DFT-PBEsol predicts that pyrolusite (manganese dioxide) ((001) biaxial strain, ε = +1.2%) has a total magnetic moment per atom of 0.00 μB per atom.

PBE+U predicts that monoclinic NaCu2CrF7 in C2/c, monoclinic has a total magnetic moment per atom of 0.36 μB per atom.

DFT-PBEsol predicts that monoclinic Ba2LaRuO6 in C2/m, monoclinic has a total magnetic moment per atom of 0.30 μB per atom.

DFT-PBE predicts that orthorhombic La3CrGeSi in Pnma, orthorhombic has a total magnetic moment per atom of 0.51 μB per atom.